Computed values

Cd3SnPb2As3Sb3 [Cm] / DFT-PBEsol / elastic Debye temperature 157.9 K
MnPd3 [P63/mmc] / DFT-PBEsol / elastic Debye temperature 307.2 K
Mg5BeSSe5 [R3] / DFT-HSE06 / elastic Debye temperature 295.4 K
UPdSn [P6/mmm] / DFT-PBEsol / elastic Debye temperature 244.7 K
RbSbTe2 [R3m] / DFT-r2SCAN / elastic Debye temperature 172.0 K
UCu2P2O10 [C2/m] / DFT-PBEsol / elastic Debye temperature 359.8 K
Ta3HgN [Cmcm] / DFT-PBEsol / elastic Debye temperature 284.9 K
VMnIrRh [Pmmm] / DFT-PBEsol (remark: doubtful) / elastic Debye temperature 484.2 K
Rb2FeSe2 [Ibam] / DFT-r2SCAN / elastic Debye temperature 160.4 K
CsIrS2 [R3m] / optB88-vdW / elastic Debye temperature 281.5 K
Tl4SSe [C2/m] / rVV10 / elastic Debye temperature 115.7 K
GaBAs2 [R3m] / DFT-r2SCAN / elastic Debye temperature 447.4 K
In4NP2Sb [Pm] / PET-MAD-S 1.6 (machine-learned potential) / elastic Debye temperature 255.7 K
BaRuO3 [P21/m] / DFT-HSE06 / elastic Debye temperature 414.3 K
TiVCu [Cmmm] / DFT-PBEsol / elastic Debye temperature 310.9 K
YZnIn [P-62m] / PET-MAD-S 1.6 (machine-learned potential) / elastic Debye temperature 292.4 K